First-principles data

We ran DFT-r2SCAN on a neutral S-on-Pb antisite (site 1 of 3) in Pb3Cd3S5Se [P1] (24-atom cell, from the pure elements) and found that its defect formation enthalpy ΔHf is 2.3 eV.
We ran MACE-MPA-0 (machine-learned potential) on a neutral Ca vacancy (7-fold site) in Ca5Al4 [C2/m] (36-atom cell, Al-rich) and found that its defect formation enthalpy ΔHf is 1.9 eV.
When a neutral U-on-Fe antisite (site 1 of 2) in UFe8Al4 [C2/m] (26-atom cell, from the pure elements) is calculated with DFT-r2SCAN (remark: doubtful: it includes the strain energy of another functional's geometry), the defect formation enthalpy ΔHf is 1.7 eV.
When a neutral Sc vacancy (4-fold site) in YSc2Zn [P4mm] (32-atom cell, from the pure elements) is calculated with PET-OMAD-S (machine-learned potential), the defect formation enthalpy ΔHf is 1.7 eV.
When a neutral vacancy on the Ga sublattice (V_Ga) (next to 1 In, 1 P and 2 Sb) in Ga₃In₃P₄Sb₂ [P1, no. 1] (relative to the pure elements, supercell of 36 atoms) is calculated with DFT-PBEsol, the defect formation enthalpy ΔHf is 1.6 eV.
We ran DFT (LDA) on a neutral vacancy on the Co sublattice (V_Co) (site 2 of 2) in AuCo₂Sc₅ [Fmmm, no. 69] (relative to the pure elements, supercell of 32 atoms) (remark: doubtful: it includes the strain energy of another functional's geometry) and found that its defect formation enthalpy ΔHf is 1.6 eV.
We ran PET-MAD-S 1.6 (machine-learned potential) on neutral antisite Ag on the Pd sublattice (Ag_Pd) (site 1 of 4) in Zn₂AgPd₈ [C2/m, no. 12] (relative to the pure elements, supercell of 33 atoms) and found that its defect formation enthalpy ΔHf is 0.2 eV.
When a neutral vacancy on the Al sublattice (V_Al) (8-fold site) in Al₃Cu₂Ru [P4/mmm, no. 123] (relative to the pure elements, supercell of 24 atoms) is calculated with DFT-PBEsol, the defect formation enthalpy ΔHf is 1.5 eV.
When a neutral Au vacancy in NiAuIn4 [P4/mmm] (24-atom cell, from the pure elements) is calculated with DFT (LDA) (remark: doubtful: it includes the strain energy of another functional's geometry), the defect formation enthalpy ΔHf is 1.5 eV.
We ran PET-OMAD-S (machine-learned potential) on a neutral vacancy on the Se sublattice (V_Se) (site 2 of 3) in La₈Ge₃Se₅ [R3̄m, no. 166] (relative to the pure elements, supercell of 32 atoms) and found that its defect formation enthalpy ΔHf is 4.0 eV.
When a neutral N interstitial defect (Nᵢ) in Hf₆O [P3̄1m, no. 162] (supercell of 28 atoms, under hafnium-rich conditions) is calculated with DFT-r2SCAN (remark: doubtful), the defect formation enthalpy ΔHf is -3.9 eV.
We ran DFT-r2SCAN on a neutral In self-interstitial (Inᵢ) in GaIn₃PSb₃ [P1, no. 1] (relative to the pure elements, supercell of 32 atoms) (remark: doubtful) and found that its defect formation enthalpy ΔHf is 2.1 eV.